Y segregated at the Σ9 (221)[1-10] symmetric tilt grain boundary in fcc Cu, area per solute atom of 0.77 nm² / RPBE (remark: only its sign in r2SCAN was checked against measurements) / Rice-Wang change in work of separation per solute atom, solute left in its as-cleaved position (negative if embrittling): 0.06 eV
Si_Ti substitutional defect at the Σ5 (310)[001] STGB in B1-type TiN, area per solute atom of 0.57 nm² / r²SCAN (remark: not checked against measurements) / Rice-Wang change in work of separation per solute atom, solute left in its as-cleaved position (negative if embrittling): 0.04 eV / work of separation with solute minus that without, per area (solute not moved to another surface site after cleavage): 0.01 J/m^2 / ΔE_seg,surf vs substitutional site in bulk TiN, as-cleaved solute position, negative if bound: -0.42 eV
interstitial N at the coincidence interface of tetragonal MoSi2(110) with N-terminated wurtzite AlN(000-1), areal solute density 1/0.71 nm⁻², commensurate 4:9 surface cells, θ = 0.1°, ε(AlN) = -2.8%, -3.1% / r²SCAN (remark: this method missed its lab check; an idealized interface, with no sites tried inside the AlN; on the faces it's nearly two separate defects; may depend strongly on the coverage; the conductor would break within itself first; the fracture surfaces are metastable) / change in Griffith work of interfacial separation per solute atom (Rice-Wang, negative if embrittling), solute on the MoSi2 fracture surface: -1.05 eV / change in work of separation per unit area, solute on the MoSi2 fracture surface: -0.24 J/m^2
Co segregated to the coincidence interface between Cu(111) and Mo(110), solute coverage 1 atom per 1.11 nm², 10:8 coincidence cell, 5.3° rotation, Mo strained 0.3% and -1.7% / RPBE (remark: the same calculation in r2SCAN missed its lab check; an idealized interface, with no sites tried inside the Mo; the conductor would break within itself first) / solute-induced change in the work of separation per solute atom in the Rice-Wang model, solute on the Cu side after fracture (negative = embrittling): 0.37 eV
Ar-doped Σ3 (112)[1-10] symmetric tilt grain boundary in bcc Mo, area per solute atom of 0.73 nm² / GGA-PBEsol (remark: only its sign in r2SCAN was checked against measurements) / Rice-Wang change in work of separation per solute atom, solute at its most stable site on either fracture surface (negative if embrittling): -7.33 eV
Y-doped Σ7 (21-30)[0001] symmetric tilt grain boundary of hcp Ru, area per solute atom of 0.61 nm² / GGA-PBEsol (remark: only its sign in r2SCAN was checked against measurements; the host has moments that may be an artifact) / Rice-Wang change in work of separation per solute atom, solute left in its as-cleaved position (negative if embrittling): -0.73 eV
interfacial Mn at coincident Mo(110)/w-AlN(000-1) (N-terminated), areal solute density 1/0.84 nm⁻², commensurate 6:5 surface cells, θ = 19.5°, ε(AlN) = 1.4%, -0.6% / RPBE (remark: the same calculation in r2SCAN missed its lab check; an idealized interface, with no sites tried inside the AlN; includes a transfer of charge that parted faces wouldn't have) / change in Griffith work of interfacial separation per solute atom (Rice-Wang, negative if embrittling), solute on the AlN fracture surface: -2.07 eV
Ti substituting for Ni at the coincidence interface of NiAl(110) with Ta-terminated WC-type TaN(0001), one solute atom per 1.51 nm², matched at 13:20 surface cells, rotated by 16.1°, TaN strained by 1.5% and -0.6% / RPBE (remark: the same calculation in r2SCAN missed its lab check; an idealized interface, with no sites tried inside the TaN; the conductor would break within itself first) / change in Griffith work of interfacial separation per solute atom (Rice-Wang, negative if embrittling), solute on the NiAl fracture surface: 0.30 eV
As substituting for Si at the metastable form of the coincidence interface of Si-terminated NiSi2(111) with O-terminated α-quartz SiO2(0001), areal solute density 1/0.88 nm⁻², commensurate 7:4 surface cells, θ = 19.1°, ε(SiO2) = 2.4%, 2.4% / r²SCAN (remark: this method missed its lab check; an idealized interface, with no sites tried inside the SiO2; the partner has distorted; the clean interface may be only metastable; the fracture surfaces are metastable; the conductor would break within itself first; the bare oxygen-rich face may have a lower form) / change in Griffith work of interfacial separation per solute atom (Rice-Wang, negative if embrittling), solute on the NiSi2 fracture surface: -0.60 eV / change in work of separation per unit area, solute on the NiSi2 fracture surface: -0.11 J/m^2
Zn segregated to the coincidence interface between Ru(0001) and N-terminated TaN(0001) in the WC structure, areal solute density 1/1.01 nm⁻², commensurate 16:13 surface cells, θ = 13.9°, ε(TaN) = 2.2%, 2.2% / r²SCAN (remark: this method missed its lab check; an idealized interface, with no sites tried inside the TaN; the fracture surfaces are metastable) / change in Griffith work of interfacial separation per solute atom (Rice-Wang, negative if embrittling), solute on the TaN fracture surface: 0.33 eV / change in work of separation per unit area, solute on the TaN fracture surface: 0.05 J/m^2
Mn substituting for Si at the Σ3 (112)[1-10] symmetric tilt grain boundary in fluorite CoSi2, one solute atom per 1.04 nm² / r²SCAN (remark: not checked against measurements; the fracture surfaces are metastable) / Rice-Wang change in work of separation per solute atom, solute at its most stable site on either fracture surface (negative if embrittling): -0.44 eV / ΔW_sep per unit area with the solute on its preferred fracture surface, at the most stable site: -0.07 J/m^2 / E(solute at its most stable site on either fracture surface) − E(solute substituted in bulk CoSi2): -1.39 eV
Cl-doped Σ3 (112)[1-10] symmetric tilt grain boundary in bcc W, area per solute atom of 0.74 nm² / GGA-PBEsol (remark: only its sign in r2SCAN was checked against measurements) / Rice-Wang change in work of separation per solute atom, solute at its most stable site on either fracture surface (negative if embrittling): -6.42 eV